Formula  Symmetry  Method  Remark  Volume [Å³ per atom]
Hg2PoTe  P4/mmm  r2SCAN meta-GGA  -  29
Nb4CuGaC2  P-6m2  MACE-MPA-0 (machine-learned potential)  -  15
Mg4Rh8Al3Si  Pm-3m  r2SCAN meta-GGA  -  14
Ca2SCl2  P-3m1  HSE06+D3  -  26
SrCaPd2P2  Pmm2  DFT (PBEsol)  -  20
LaAlPbGe  P3m1  HSE06 hybrid DFT  -  27
NbV5C4  P4/m  PET-MAD-S 1.6 (machine-learned potential)  -  10
Cu3PS2Se2  Fmm2  r2SCAN meta-GGA  -  19
PtPd4Ag4  I4/mmm  r2SCAN meta-GGA  -  16
La2NBi  P4/nmm  DFT (PBEsol)  -  27
Mg2HgZn2Se5  I-4m2  DFT (PBEsol)  -  25
Sn3S5Se  Cm  r2SCAN+D3(BJ)  -  24
Zr3Ti3Ge2Si  P-62m  PET-MAD-S 1.6 (machine-learned potential)  -  18
In4GaP3As2  Imm2  r2SCAN meta-GGA  -  26
SrIrSi3  Fmm2  r2SCAN meta-GGA  -  18
Ga2Al5N7  C2/m  HSE06 hybrid DFT  -  9
In3Al3SeSTe4  Cm  rev-vdW-DF2  -  32
SrMg5Se6  C2/m  HSE06 hybrid DFT  -  22
TiRhPtPd  P-1  HSE06 hybrid DFT  -  14
LaIrRhO6  P312  r2SCAN meta-GGA  not the ground state  14
MoW3Cr9  R3m  DFT (PBEsol)  -  13
AlB2PAs2  Imm2  DFT-LDA  -  15
VRu2Ga  P42/mmc  DFT (PBEsol)  -  13
YTi2Rh3  P4/mmm  r2SCAN meta-GGA  -  17